Computed values

compound; symmetry; theory; result
MgNbO3; P-1; r2SCANh; average volume per atom 11 Å³/atom
KAl₁₁O₁₆(OH)₂; R-3m, No. 166; r2SCAN; E_f -3.0 eV/atom